Within PBE+D3(BJ), Zn_Al in AlBNP [P3m1, trigonal] (1/9 substitution) is found to have a substitution energy of 4.1 eV.
Cd₃Zn₃Mg₂O₈ [Pm, monoclinic] was studied in DFT (r2SCAN), where its density equals 5.489 g/cm³, its mean distance to the nearest neighbour equals 2.010 Å, its lattice constant a equals 5.855 Å, its lattice constant b equals 3.336 Å, its lattice constant c equals 11.14 Å and its β of the conventional cell equals 99.14 °.
A thin film exposing the (0001) face of Ag₃Au (thickness ≈ 10 Å, In substituted for the outermost Ag) was studied in DFT (LDA), where its density of states within about 0.2 eV of the Fermi level equals 0.326 states/eV per atom.
A (1 1 0) slab of Ga₂PdLi [Fm3̄m, cubic] (4.4 Å thick film) was studied in MACE-MPA-0 (machine-learned potential), where its surface energy equals 0.7 J/m².
Within PBEsol+D3, the (110) surface of rock-salt BaSe [Fm-3m] (9.3 Å film) (remark: doubtful: it includes the strain energy of another functional's geometry) is found to have a surface energy of 0.7 J/m².
The (110) surface of HfTiSi4 [F222] (6.3 Å film) was studied in PET-OMat-S (machine-learned potential), where its surface energy equals 2.0 J/m².
Bi substituting for Nb in NbO [Pm-3m] (1 in 12) was studied in DFT-PBEsol, where its substitution energy equals 4.5 eV.
Within DFT-PBE, Heusler TiFe2Sn [Fm-3m] (remark: doubtful) is found to have a density of states within about 0.2 eV of the Fermi level of 0.113 states/eV per atom.
Within DFT-PBE, Sn₄Cu₃Au [C2/m, monoclinic] is found to have a shortest distance between two atoms of 2.541 Å.
Within DFT-PBE, a (1 1 0) slab of RuReTi₂ [Fm3̄m, cubic] (4.4 Å thick film) is found to have a surface energy of 2.6 J/m².
Hf2AsO2Br [P21] was studied in MACE-MPA-0+D3(BJ) (machine-learned potential), where its bulk modulus equals 127 GPa.
In₂NP [P3m1, trigonal] was studied in PET-OMAD-S (machine-learned potential), where its volume equals 20 Å³ per atom.
A (1 0 0) slab of TiZrGe₂Si₂ [C2, monoclinic] (4.4 Å thick film) was studied in DFT-PBE, where its density of states within about 0.2 eV of the Fermi level equals 0.572 states/eV per atom.
A (101̄0) slab of hafnium monosilicide [P6₃/mmc, hexagonal] (15.9 Å thick film) was studied in DFT-PBEsol, where its density of states within about 0.2 eV of the Fermi level equals 0.276 states/eV per atom.
The (010) surface of Mg3CdO4 [C2/m] (7.7 Å film) was studied in PBE0@PBE, where its ionization potential equals 6.2 eV.
Within WC, Zn₄SeS₃ [P4̄3m, cubic] (remark: doubtful: it includes the strain energy of another functional's geometry) is found to have an energy of mixing from ZnS and ZnSe in the F-43m structure of 7.565 meV/atom.